First-principles data

r2SCAN predicts that the (102) surface of Sc2NiSi3 [Amm2, orthorhombic] (NM calculation) (remark: perhaps lowered by a distortion) has a surface formation energy of 0.1 J/m^2.
r2SCAN gives the (01-12) surface of Hf3O [R-3c, rhombohedral] an E_vac − EF of 3.8 eV.